Task: estimate the DD-RSH-CAM result for Re_Mg in ordered Mg0.25Zn0.75Se in P-43m (chemically ordered alloy).
Answer: shortest Re–Se bond length, q = +3 2.34 Å, Δr(Re) from the lattice site, q = +3 0.04 Å, shortest Re–Se bond length, q = +2 2.38 Å, Δr(Re) from the lattice site, q = +2 0.02 Å, shortest Re–Se bond length, q = +1 2.42 Å and Δr(Re) from the lattice site, q = +1 0.01 Å